In2Al2PBi3 [Pmm2], +1.5% shear strain between [001] and [100] | GGA-PBE | calculated bandgap energy 0.00 eV
wurtzite aluminum nitride [P6₃mc], (0001) biaxial strain, ε_∥ = +3%, ε_⊥ = 0 | GW (G₀W₀@LDA) | calculated bandgap energy 5.16 eV; vs experiment: unstrained AlN (hexagonal, P63mc): band gap 5.9 eV (293 K)
MgSc₂Ga₂ [P4/mbm], +0.5% biaxial strain parallel to (001) | GGA-PBEsol | calculated bandgap energy 0.00 eV
In₇P₅As₂ [R3m], ε_[0001] = -2.4%, uniaxial | WC | calculated bandgap energy 0.37 eV
CoRuNi₂Si₄ [Pm] | GGA-PBE | calculated bandgap energy 0.00 eV
ScInO₃ [R3c], under 6 GPa | HSE | calculated bandgap energy 4.63 eV
germanium dioxide [Pccn] | r²SCAN | calculated bandgap energy 3.94 eV; vs experiment: GeO2 (rutile, P42/mnm): band gap 4.68 eV
Mg4CdO5 [I4/m] | HSEsol | calculated bandgap energy 3.73 eV
ordered In₀.₇₅Ga₀.₂₅P₀.₅As₀.₅ [P4̄m2] | GGA-PBE | calculated bandgap energy 0.00 eV
tetragonal calcium tungstate, -3% biaxial strain parallel to (001) | HSE06@PBE | calculated bandgap energy 5.85 eV
CoCuAl2 [P4/mmm], on the lattice of RhCuAl2 | RPBE | calculated bandgap energy 0.00 eV
ordered In₀.₅Al₀.₅Sb [R3m], -3% strain along [0001], no Poisson relaxation | GW (G₀W₀@PBE) | calculated bandgap energy 0.96 eV
Ba2RuSnO6 [P4/mmm], +1% biaxial strain in the (001) plane | HSEsol | calculated bandgap energy 0.00 eV
TiZr₂TaSi₄ [Pmm2] | LAK | calculated bandgap energy 0.00 eV
K2CdF2Br2 [P4/mmm], on the lattice of K2CdF2I2 | PBEsol+D3 | calculated bandgap energy 3.13 eV
CoNiCu₂ [Pmm2] | GGA-PBEsol | calculated bandgap energy 0.00 eV